First-principles data

a cuprite Cu2O(111)/orthorhombic KCuO2(110) junction was studied in r2SCAN+rVV10, where its work of separation W_sep equals 0.904 J/m², its minimum interfacial distance equals 1.83 Å and its interface dipole barrier equals 1.98 eV.

2L-Sb2AsS2 was studied in r2SCAN+rVV10, where its ideal work of separation equals 0.491 J/m², its shear stiffness per unit area equals 27.2 GPa/nm and its vertical distance between the layers' facing surface atoms equals 2.51 Å.

Within r2SCAN+rVV10, the Au(001)–WC-terminated ζ-Fe2N-type W2C(110) interface is found to have a work of separation W_sep of 2.87 J/m², a work of adhesion (capped at twice the metal surface energy) of 2.79 J/m², a wetting angle of 0 degrees and an equilibrium interfacial distance d0 of 1.61 Å.

Within r2SCAN+rVV10, a triclinic HfZrO4(001) [baddeleyite (001)]/wurtzite-derived Zn2PN3(100) junction is found to have a work of separation W_sep of 2.33 J/m², a minimum interfacial distance of 1.92 Å and an interface dipole barrier of 0.940 eV.

Within r2SCAN+rVV10, R-3c CaCO3(10-11) on P63/mmc CuAlO2(11-20) is found to have a work of separation W_sep of 0.922 J/m², a minimum interfacial distance of 1.86 Å and an interface dipole barrier of -1.41 eV.

a hexagonal Zr3Al3C5(0001)/tetragonal Ni3P(100) junction, coincidence cell 2 was studied in r2SCAN+rVV10, where its work of separation W_sep equals 3.27 J/m², its minimum interfacial distance equals 2.05 Å and its work function difference (Zr3Al3C5 minus Ni3P) equals -1.90 eV.

Within r2SCAN+rVV10, an orthorhombic V6Si5(110)/orthorhombic Te2SO7(010) junction (remark: this method failed a lab check: work of separation) is found to have a work of separation W_sep of 0.357 J/m².

Within r2SCAN+rVV10, a monoclinic Cu2GeSe3(010)/cubic NaCl(110) junction is found to have a work of separation W_sep of 0.521 J/m², a minimum interfacial distance of 2.52 Å and an interface dipole barrier of 1.29 eV.

F-43m NbRuSb(100) on Ibam SiSe2(010) was studied in r2SCAN+rVV10, where its work of separation W_sep equals 1.68 J/m², its minimum interfacial distance equals 2.25 Å and its interface dipole barrier equals -0.668 eV.

Within r2SCAN+rVV10, a cubic RbF(100)/cubic RbCaF3(100) junction is found to have a work of separation W_sep of 0.506 J/m², a minimum interfacial distance of 2.40 Å and an interface dipole barrier of -0.712 eV.

a tetragonal AgInSe2(110)/cubic InAs(110) junction was studied in r2SCAN+rVV10, where its work of separation W_sep equals 1.11 J/m², its minimum interfacial distance equals 2.53 Å and its interface dipole barrier equals 0.351 eV.

Within r2SCAN+rVV10, P63/mmc Ta2GaC(0001) on P-3m1 Ag2BaS2(10-11) (remark: this method failed a lab check: work of separation) is found to have a work of separation W_sep of 1.90 J/m².

Within r2SCAN+rVV10, a hexagonal Mg(0001)/hexagonal Sc2O2S(0001) junction (remark: this method failed a lab check: work of separation) is found to have a work of separation W_sep of 0.423 J/m².

Within r2SCAN+rVV10, a cubic Fe(100)/tetragonal WSi2(001) junction is found to have a work of separation W_sep of 4.35 J/m², a minimum interfacial distance of 2.23 Å and a work function difference (Fe minus WSi2) of -0.808 eV.

Within r2SCAN+rVV10, a rock-salt TbAs(100)/stannite Ag2ZnSnS4(001) junction (remark: this method failed a lab check: work of separation) is found to have a work of separation W_sep of 0.750 J/m².

Within r2SCAN+rVV10, a D03 LaMg3(100)/α-Po(100) junction is found to have a work of separation W_sep of 1.99 J/m², a minimum interfacial distance of 2.92 Å and a work function difference (LaMg3 minus Po) of -1.55 eV.